Calculated properties

[LDA] HfSSe (P1), antimony replacing selenium (SbSe) (site 1 of 5), substituted fraction x = 1/10 (remark: doubtful: it includes the strain energy of another functional's geometry): substitution energy = 2.40 eV
[r²SCAN] CaAl2O4 (calcium monoaluminate) (P21/m), rhenium replacing aluminum (ReAl) (site 1 of 2), substituted fraction x = 1/8 (remark: doubtful): substitution energy = 7.16 eV